Computed values

compound, symmetry, system, theory, remark, phonon thermal conductivity normal to the c-axis at 300 K [W m⁻¹ K⁻¹], κL ∥ c at 300 K [W m⁻¹ K⁻¹]
4H-SiC, "P6₃mc, #186", "Ta_C center, 4H structure, tantalum relaxes away from the quasi-cubic carbon site, net charge +2, 1 electron unpaired, 1 × 10^20 defects/cm^3, ignoring scattering by free carriers", HSE06 (partly with r2SCAN force constants) + T-matrix and Boltzmann transport, "the same calculation in r2SCAN missed its lab check on dopants that give free carriers; the defect's scattering is probably a little low; leaves out scattering by the defect's spin or reorientation; from a small supercell, whose images affect the defect strongly", 99.2, 94.8
GaInZnO₄, "R3m, #160", "Ag_In center, ordered supercell, q = 0, 2 unpaired spins, defect density 1e20 cm⁻³", HSE06 (partly with r2SCAN force constants) + T-matrix and Boltzmann transport, "the same calculation in r2SCAN missed its lab check; leaves out scattering by the defect's spin or reorientation; the change in the bonds probably reaches beyond the atoms calculated; the real, disordered material conducts heat much less well", 26.5, 17.1